Calculated properties

Calculations on diffusion of N along the fcc Ir Σ5 (210)[001] symmetric tilt GB with RPBE (remark: the same calculation in r2SCAN missed its lab check) yield a segregation energy from the Ir lattice interior, most stable bulk site as reference (negative = stable segregation) of -1.12 eV. Calculations on the cleavage of the Si–O bond of Si(OH)₃-OH by H₃PO₄ in the presence of H₃O⁺ in water (3 extra explicit H2O, [preassociated etchant] = 1 M, associative mechanism) with ωB97M-V/C-PCM//B3LYP-D4 (remark: this method missed its lab check; the change with temperature is unreliable) yield a per-bond log10 TST rate (rate in s⁻¹) for 1 M preassociated etchant at T = 80 °C of 2.2 and a per-bond log10 TST rate (rate in s⁻¹) for 1 M preassociated etchant at T = 160 °C of 2.2.